## Hf2MoCo6Al3 [P4/mmm], +2.4% biaxial strain in the (001) plane
PBEsol results
remark: doubtful
energy relative to the unstrained cell: 11.98 meV/atom

## CaGa4O7 [C2/c], uniaxial strain ε = +1% along [010]
r2SCAN results
energy relative to the unstrained cell: 0.504 meV/atom
uniaxial stress, positive in tension: 1.213 GPa

## K5AgO2Se [P4/mmm], +2% uniaxial strain along [001], other dimensions held
r2SCAN results
energy relative to the unstrained cell: 2.106 meV/atom
uniaxial stress, positive in tension: 1.133 GPa

## Pb4Cu4TeSSe4 [P-1], biaxially strained by -2.4% in the (100) plane
r2SCAN results
energy relative to the unstrained cell: 4.171 meV/atom
mean in-plane stress, positive in tension: -1.124 GPa

## PbSiGe2 [Pmm2], biaxially strained by -0.75% in the (001) plane
PET-OMat-S (machine-learned potential) results
energy relative to the unstrained cell: 0.673 meV/atom
mean in-plane stress, positive in tension: -0.548 GPa

## CrPd3 [I4/mmm], biaxially strained by -2.4% in the (001) plane, cell otherwise fixed
PBEsol results
energy relative to the unstrained cell: 21.55 meV/atom
mean in-plane stress, positive in tension: -11.13 GPa

## HgZnSSe [R3m], +1.5% biaxial strain in the (0001) plane
Stillinger-Weber (force field) results
energy relative to the unstrained cell: 3.773 meV/atom
mean in-plane stress, positive in tension: 1.708 GPa

## V7Rh [I4/mmm], biaxially strained by -3% in the (001) plane
rMS-RPBEl results
energy relative to the unstrained cell: 28.89 meV/atom
mean in-plane stress, positive in tension: -12.29 GPa

## Au3AgIn3Sb2 [I-4m2], -2% biaxial strain in the (110) plane
r2SCAN results
remark: doubtful
energy relative to the unstrained cell: 3.621 meV/atom

## ScBN2 [C2/m], uniaxial strain ε = -2% along [100]
PET-OMat-S (machine-learned potential) results
energy relative to the unstrained cell: 4.012 meV/atom
uniaxial stress, positive in tension: -6.813 GPa

## GeSe2 [Fdd2], +2.4% biaxial strain in the (100) plane, other dimensions held
r2SCAN results
energy relative to the unstrained cell: 3.360 meV/atom
mean in-plane stress, positive in tension: 0.773 GPa

## ZnIn4P4Se [R3m], biaxially strained by +1.6% in the (0001) plane
HSE06 results
energy relative to the unstrained cell: 5.388 meV/atom
mean in-plane stress, positive in tension: 2.184 GPa